Relaxed structures from a DFT study of Ag at the Σ3 (111)[1-10] symmetric tilt grain boundary (coherent twin) in fcc Rh

They can include metastable forms and reference structures, such as a clean host or a free molecule. Learned potentials proposed many of the starting structures, and made any amorphous part.

A bicrystal and its third vector (AgRh143), relaxed in r2SCAN:
144
Lattice="8.0623 4.6548 0 -8.0623 4.6548 0 0 0 26.347" pbc="T T T"
Rh -0.674 1.162 0
Rh 2.013 1.163 0
Rh -4.706 3.49 0
Rh -2.017 3.49 0
Rh 0.67 3.49 0
Rh 3.357 3.491 0
Rh 6.045 3.491 0
Rh -3.361 5.817 0
Rh -0.673 5.817 0
Rh 2.014 5.817 0
Rh 4.701 5.816 0
Rh 0.671 8.145 0
Rh 0.67 0.387 2.2
Rh -3.361 2.715 2.199
Rh -0.673 2.714 2.2
Rh 2.014 2.715 2.199
Rh 4.701 2.714 2.197
Rh -4.704 5.042 2.197
Rh -2.018 5.042 2.197
Rh 0.671 5.042 2.2
Rh 3.358 5.043 2.2
Rh 6.045 5.043 2.2
Rh -0.673 7.369 2.2
Rh 2.013 7.369 2.2
Rh -2.019 1.938 4.386
Rh 0.669 1.939 4.386
Rh 3.357 1.939 4.385
Rh -6.049 4.266 4.385
Rh -3.362 4.266 4.385
Rh -0.675 4.266 4.385
Rh 2.012 4.266 4.386
Rh 4.7 4.266 4.385
Rh 7.389 4.266 4.386
Rh -2.018 6.594 4.385
Rh 0.669 6.594 4.386
Rh 3.357 6.593 4.386
Rh -0.674 1.163 6.581
Rh 2.013 1.162 6.579
Rh -4.707 3.491 6.579
Rh -2.017 3.491 6.579
Rh 0.672 3.489 6.588
Rh 3.358 3.492 6.579
Rh 6.044 3.492 6.579
Rh -3.362 5.818 6.582
Rh -0.674 5.817 6.579
Rh 2.013 5.818 6.581
Rh 4.701 5.82 6.588
Rh 0.668 8.144 6.587
Rh 0.671 0.391 8.779
Rh -3.362 2.709 8.772
Rh -0.678 2.715 8.779
Rh 2.008 2.718 8.772
Rh 4.701 2.716 8.776
Rh -4.706 5.042 8.776
Rh -2.017 5.042 8.776
Rh 0.668 5.046 8.78
Rh 3.355 5.04 8.779
Rh 6.046 5.04 8.78
Rh -0.669 7.373 8.772
Rh 2.017 7.37 8.779
Rh 3.336 1.95 10.936
Rh -3.362 4.244 10.936
Rh -1.998 6.606 10.936
Rh -2.02 1.936 10.967
Rh 0.667 1.942 10.967
Rh -6.04 4.272 10.974
Rh -0.685 4.272 10.974
Rh 2.009 4.267 10.967
Rh 4.7 4.255 10.974
Rh 7.391 4.267 10.967
Rh 0.671 6.596 10.967
Rh 3.357 6.591 10.967
Rh -0.675 1.163 13.174
Rh 1.975 1.161 13.174
Rh -4.727 3.459 13.174
Rh -1.997 3.46 13.174
Rh 0.668 3.491 13.174
Rh 3.34 3.525 13.174
Rh 6.06 3.525 13.174
Ag -3.362 5.818 13.174
Rh -0.637 5.815 13.174
Rh 2.013 5.818 13.174
Rh 4.7 5.817 13.174
Rh 0.67 8.146 13.174
Rh -2.019 1.936 15.381
Rh 0.668 1.942 15.381
Rh 3.337 1.951 15.412
Rh -3.362 4.244 15.412
Rh -6.039 4.272 15.374
Rh -0.684 4.273 15.374
Rh 2.01 4.267 15.381
Rh 4.701 4.256 15.374
Rh 7.391 4.267 15.381
Rh -1.998 6.606 15.412
Rh 0.671 6.597 15.381
Rh 3.358 6.591 15.381
Rh 0.671 0.39 17.568
Rh -3.362 2.708 17.576
Rh -0.678 2.715 17.568
Rh 2.007 2.718 17.576
Rh 4.7 2.715 17.572
Rh -4.706 5.042 17.572
Rh -2.018 5.042 17.572
Rh 0.667 5.045 17.568
Rh 3.355 5.039 17.568
Rh 6.046 5.039 17.568
Rh -0.669 7.373 17.576
Rh 2.016 7.37 17.568
Rh -0.674 1.163 19.766
Rh 2.013 1.162 19.769
Rh -4.707 3.491 19.769
Rh -2.017 3.491 19.769
Rh 0.671 3.49 19.76
Rh 3.358 3.492 19.769
Rh 6.044 3.492 19.769
Rh -3.362 5.818 19.765
Rh -0.674 5.817 19.769
Rh 2.013 5.818 19.766
Rh 4.701 5.82 19.76
Rh 0.667 8.144 19.76
Rh -2.018 1.939 21.961
Rh 0.67 1.94 21.961
Rh 3.358 1.939 21.962
Rh -6.048 4.267 21.962
Rh -3.361 4.267 21.962
Rh -0.673 4.267 21.962
Rh 2.013 4.266 21.961
Rh 4.701 4.267 21.962
Rh 7.39 4.266 21.961
Rh -2.017 6.594 21.962
Rh 0.67 6.595 21.961
Rh 3.358 6.594 21.961
Rh 0.669 0.387 24.147
Rh -3.362 2.714 24.148
Rh -0.674 2.714 24.147
Rh 2.013 2.714 24.147
Rh -2.018 5.042 24.15
Rh 0.67 5.042 24.147
Rh 3.357 5.042 24.147
Rh 6.045 5.042 24.147
Rh -0.674 7.369 24.148
Rh 2.013 7.369 24.147
Rh 4.701 2.714 24.15
Rh -4.705 5.042 24.15

A bicrystal and its third vector (AgRh59), relaxed in r2SCAN:
60
Lattice="4.0312 2.3274 0 -5.3749 4.6548 0 0 0 26.3849" pbc="T T T"
Rh -0.669 1.166 0
Rh 2.018 1.166 0
Rh -2.013 3.493 0
Rh 0.674 3.493 0
Rh -0.669 5.821 0
Rh 0.674 0.389 2.197
Rh -0.67 2.718 2.201
Rh 2.017 2.717 2.201
Rh -2.013 5.044 2.201
Rh 0.675 5.044 2.201
Rh -2.015 1.94 4.388
Rh 0.674 1.94 4.387
Rh 3.361 1.941 4.387
Rh -3.358 4.27 4.387
Rh -0.672 4.268 4.388
Rh -0.671 1.164 6.578
Rh 2.014 1.163 6.589
Rh -2.012 3.489 6.586
Rh 0.672 3.496 6.587
Rh -0.671 5.819 6.578
Rh 0.677 0.391 8.775
Rh -0.678 2.716 8.777
Rh 2.018 2.714 8.78
Rh -2.015 5.046 8.78
Rh 0.669 5.037 8.777
Rh 0.655 1.952 10.946
Rh 3.385 1.954 10.948
Rh -3.357 4.246 10.946
Rh -2.017 1.928 10.978
Rh -0.682 4.271 10.978
Rh -0.693 1.175 13.193
Ag 2.007 1.158 13.193
Rh -1.986 3.456 13.193
Rh 0.657 3.534 13.193
Rh -0.673 5.794 13.193
Rh -2.017 1.928 15.408
Rh 0.655 1.952 15.44
Rh 3.385 1.954 15.437
Rh -3.357 4.246 15.44
Rh -0.682 4.271 15.408
Rh 0.677 0.391 17.611
Rh -0.679 2.716 17.608
Rh 2.018 2.714 17.606
Rh -2.016 5.045 17.605
Rh 0.669 5.036 17.608
Rh -0.671 1.164 19.808
Rh 2.013 1.163 19.796
Rh -2.012 3.489 19.799
Rh 0.671 3.495 19.799
Rh -0.672 5.819 19.808
Rh -2.015 1.94 21.998
Rh 0.674 1.94 21.999
Rh 3.36 1.94 21.998
Rh -3.359 4.269 21.999
Rh -0.672 4.268 21.998
Rh 0.673 0.389 24.189
Rh -0.67 2.718 24.185
Rh 2.017 2.717 24.185
Rh -2.014 5.044 24.185
Rh 0.674 5.044 24.185

A bicrystal and its third vector (AgRh35), relaxed in r2SCAN:
36
Lattice="4.0312 2.3274 0.0001 -4.0312 2.3274 -0.0001 0.0004 -0.0001 26.4216" pbc="T T T"
Rh -0.674 1.163 0.001
Rh 2.013 1.165 0.001
Rh 0.671 3.491 0
Rh 0.67 0.387 2.2
Rh -0.672 2.717 2.199
Rh 2.012 2.717 2.2
Rh -2.019 1.941 4.387
Rh 0.67 1.943 4.387
Rh 3.359 1.94 4.387
Rh -0.674 1.166 6.575
Rh 2.014 1.166 6.576
Rh 0.67 3.493 6.599
Rh 0.67 0.389 8.775
Rh -0.673 2.718 8.775
Rh 2.013 2.718 8.775
Rh 0.669 1.913 10.953
Rh -1.994 1.955 10.953
Rh 3.332 1.955 10.953
Rh -0.675 1.165 13.211
Rh 2.013 1.165 13.211
Ag 0.669 3.492 13.211
Rh 0.67 1.914 15.469
Rh -1.993 1.955 15.469
Rh 3.334 1.955 15.469
Rh 0.67 0.389 17.648
Rh -0.673 2.718 17.648
Rh 2.013 2.718 17.647
Rh -0.673 1.166 19.847
Rh 2.014 1.166 19.848
Rh 0.671 3.493 19.823
Rh -2.018 1.941 22.036
Rh 0.671 1.943 22.036
Rh 3.36 1.94 22.036
Rh 0.671 0.387 24.223
Rh -0.672 2.717 24.224
Rh 2.013 2.717 24.223
